Calculated properties

PBEsol run on LiAsCr4O8 in I-4m2, -0.5% biaxial strain in the (001) plane finished: net spin moment = 0.00 μ_B/atom
PBE run on orthorhombic NbS4V in #65, biaxial ε_∥ = +1%, (001) plane finished: net spin moment = 0.18 μ_B/atom
PBEsol run on monoclinic AuBiCo2 in #4, at 4 GPa finished: net spin moment = 0.70 μ_B/atom
PBE run on monoclinic CrO2Pd in #12, biaxial ε_∥ = -1.5%, (010) plane finished: net spin moment = 0.00 μ_B/atom
vdW-DF-cx run on tetragonal CoFeMn in #107, -2% [110] uniaxial strain (remark: doubtful) finished: net spin moment = 0.29 μ_B/atom
HSE06 run on rhombohedral Br3Cl3Cs2V in #160, at 3 GPa finished: net spin moment = 0.11 μ_B/atom
PBE run on rhombohedral Li2NbO6Os in #148 finished: net spin moment = 0.22 μ_B/atom
PBEsol run on orthorhombic HfO8TiV2 in #35, biaxial ε_∥ = +1%, (010) plane finished: net spin moment = 0.17 μ_B/atom
PBE run on orthorhombic Ni2O5Sr3 in #71, biaxial ε_∥ = +1.2%, (100) plane finished: net spin moment = 0.08 μ_B/atom
WC run on monoclinic Co3Pd in #12 finished: net spin moment = 1.36 μ_B/atom
PBE+U run on La2FeCoO6 in P-1 finished: net spin moment = 0.70 μ_B/atom
PBE run on rhombohedral Mn2NiO6Sn in #146, biaxial ε_∥ = -1.5%, (0001) plane finished: net spin moment = 0.60 μ_B/atom